Calculated properties

Task: estimate the PBEsol on HSE06 geometries result for Al on Zr's site next to Cl on O's site in monoclinic ZrO2 in P21/c (charge +1, spin 1/2, on the O site with 3 Zr at a mean 2.09 Å, about C1 symmetry, nucleus: O with 3 Zr at 2.06 to 2.17 Å, 2.65 Å from the atom with the most spin) (remark: this charge is never the stable one; the sign means little, as η is near 1).
Answer: quadrupole coupling eQVzz/h of ¹⁷O -1.22 MHz